Computed values

B1 CdO, (001) slab, 4.7 Å film; LDA (remark: doubtful: it includes the strain energy of another functional's geometry); surface energy 0.86 J m⁻² [expt.: CdO (Fm-3m): mean surface energy = 0.5 J/m² (rough surface enthalpy from heat of dissolution of powder, heat of solution calorimetry)]
Ga4PAs3 (space group Cm), (010) surface, 4.0 Å film; PBE; surface energy 0.46 J m⁻²
Cu2YGe2 (space group No. 139), (100) slab, 8.0 Å film; PBE (remark: doubtful: it includes the strain energy of another functional's geometry); surface energy 1.35 J m⁻²
GeZrO4 (space group No. 65), (100) slab, 13.1 Å film; MACE-MPA-0+D3(BJ) (machine-learned potential); surface energy 1.00 J m⁻²
TiSi3C4 (space group No. 156), (11-20) slab, 6.3 Å film; PET-MAD-S 1.6 (machine-learned potential); surface energy 2.42 J m⁻²
wurtzite AlAs, (11-20) slab, 4.0 Å film; RPBE (remark: doubtful: it includes the strain energy of another functional's geometry); surface energy 0.50 J m⁻²
TiSi (space group Cmmm), (010) surface, 10.3 Å film; PBEsol; surface energy 1.39 J m⁻²
ordered In0.5Ga0.5Sb0.5As0.5 (space group No. 156), (11-20) slab, 6.4 Å film; PBEsol; surface energy 0.39 J m⁻²
NaNbO2 (space group P63/mmc), (11-20) surface, 4.5 Å film; PBE; surface energy 1.68 J m⁻²
CoAsP (space group P21), (100) surface, 5.2 Å film; PBEsol (remark: doubtful: it includes the strain energy of another functional's geometry); surface energy 1.13 J m⁻²
stishovite (SiO2) (space group No. 136), (100) slab, 8.5 Å film; MACE-MPA-0 (machine-learned potential); surface energy 0.98 J m⁻² [expt.: SiO2 (phase not stated): mean surface energy = 0.287 J/m²]
Mo5W2 (space group No. 12), (100) slab, 9.4 Å film; EAM (force field); surface energy 3.17 J m⁻²
Mg4TeSe3 (space group R3m), (11-20) surface, 8.7 Å film; PET-OMAD-S (machine-learned potential); surface energy 0.40 J m⁻²
rock-salt CsCl (space group Fm-3m), (001) surface, 3.4 Å film; MACE-MPA-0 (machine-learned potential); surface energy 0.13 J m⁻²
Sc3InN4 (space group R-3m), (11-20) surface, 4.8 Å film; PBEsol; surface energy 2.78 J m⁻²
Hf2MgO5 (space group No. 63), (001) slab, 5.2 Å film; r2SCAN; surface energy 1.99 J m⁻²